We ran r2SCAN+rVV10 on AuTeBr (P21/c) and found that its main component V_zz of the EFG tensor at Te is -33.1 ×10²¹ V/m², its Te-site field-gradient asymmetry parameter is 0.34, its main component V_zz of the EFG tensor at Br is 38.7 ×10²¹ V/m², its Br-site field-gradient asymmetry parameter is 0.10, its absolute value of the nuclear quadrupole coupling constant of bromine is 289 MHz and its highest nuclear quadrupole resonance frequency of bromine is 145 MHz.
We ran DFT (r2SCAN) on CuSc2SeS3 (R-3m) and found that its main component V_zz of the EFG tensor at S is 4.13 ×10²¹ V/m², its S-site field-gradient asymmetry parameter is 0.22, its absolute value of the nuclear quadrupole coupling constant of sulfur is 6.93 MHz and its highest nuclear quadrupole resonance frequency of sulfur is 3.49 MHz.
We ran DFT (r2SCAN) on IrGaGe2 (Cmcm) and found that its main component V_zz of the EFG tensor at Ga is 15.8 ×10²¹ V/m², its Ga-site field-gradient asymmetry parameter is 0.48, its absolute value of the nuclear quadrupole coupling constant of gallium is 65.3 MHz, its highest nuclear quadrupole resonance frequency of gallium is 33.9 MHz, its main component V_zz of the EFG tensor at Ge is 5.28 ×10²¹ V/m² and its Ge-site field-gradient asymmetry parameter is 0.45.
We ran r2SCAN+rVV10 on SrLa2Se4 (I-42d) and found that its main component V_zz of the EFG tensor at Sr is 2.37 ×10²¹ V/m², its Sr-site field-gradient asymmetry parameter is 0.00, its absolute value of the nuclear quadrupole coupling constant of strontium is 17.5 MHz, its highest nuclear quadrupole resonance frequency of strontium is 2.91 MHz, its main component V_zz of the EFG tensor at La is 6.24 ×10²¹ V/m² and its La-site field-gradient asymmetry parameter is 0.52.
We ran DFT (r2SCAN) on SrYPdSe3 (Cmcm) and found that its main component V_zz of the EFG tensor at Sr is -1.91 ×10²¹ V/m², its Sr-site field-gradient asymmetry parameter is 0.46, its absolute value of the nuclear quadrupole coupling constant of strontium is 14.1 MHz, its highest nuclear quadrupole resonance frequency of strontium is 2.31 MHz, its main component V_zz of the EFG tensor at Y is 1.28 ×10²¹ V/m² and its Y-site field-gradient asymmetry parameter is 0.22.
When CaPd2Sn (P63/mmc) is calculated with DFT (r2SCAN), the main component V_zz of the EFG tensor at Ca is -2.19 ×10²¹ V/m², the Ca-site field-gradient asymmetry parameter is 0.00, the absolute value of the nuclear quadrupole coupling constant of calcium is 2.16 MHz, the highest nuclear quadrupole resonance frequency of calcium is 0.464 MHz, the main component V_zz of the EFG tensor at Pd is 3.48 ×10²¹ V/m² and the Pd-site field-gradient asymmetry parameter is 0.00.
When La2TeO6 (P212121) is calculated with DFT (r2SCAN), the main component V_zz of the EFG tensor at Te is -2.36 ×10²¹ V/m² and the Te-site field-gradient asymmetry parameter is 0.90.
We ran DFT (r2SCAN) on ScNi2RuC (P4/mmm) and found that its main component V_zz of the EFG tensor at C is -0.78 ×10²¹ V/m² and its C-site field-gradient asymmetry parameter is 0.00.
When RhPtBi4 (P21/c) is calculated with r2SCAN+rVV10, the main component V_zz of the EFG tensor at Rh is -2.31 ×10²¹ V/m² and the Rh-site field-gradient asymmetry parameter is 0.12.
When CaCu5Ga7 (Imm2) is calculated with DFT (r2SCAN), the main component V_zz of the EFG tensor at Ca is -0.47 ×10²¹ V/m², the Ca-site field-gradient asymmetry parameter is 0.83, the absolute value of the nuclear quadrupole coupling constant of calcium is 0.468 MHz and the highest nuclear quadrupole resonance frequency of calcium is 0.093 MHz.
We ran r2SCAN+rVV10 on La2CuGaSe5 (Cmc21) and found that its main component V_zz of the EFG tensor at Cu is 6.70 ×10²¹ V/m², its Cu-site field-gradient asymmetry parameter is 0.12, its absolute value of the nuclear quadrupole coupling constant of copper is 35.6 MHz, its highest nuclear quadrupole resonance frequency of copper is 17.9 MHz, its main component V_zz of the EFG tensor at Ga is -2.64 ×10²¹ V/m² and its Ga-site field-gradient asymmetry parameter is 0.93.
We ran r2SCAN+rVV10 on Na2Sr2US6 (C2/m) and found that its main component V_zz of the EFG tensor at Na is -0.48 ×10²¹ V/m², its Na-site field-gradient asymmetry parameter is 0.46, its absolute value of the nuclear quadrupole coupling constant of sodium is 1.21 MHz, its highest nuclear quadrupole resonance frequency of sodium is 0.628 MHz, its main component V_zz of the EFG tensor at Sr is 3.50 ×10²¹ V/m² and its Sr-site field-gradient asymmetry parameter is 0.02.